crystal; symmetry; system; method; μ_Cr in the PAW sphere at defect charge state q = -3 [Bohr magnetons]
cristobalite-like germanium diselenide; I4̄2d, No. 122; Cr substituting for Ge; r²SCAN+rVV10; 2.75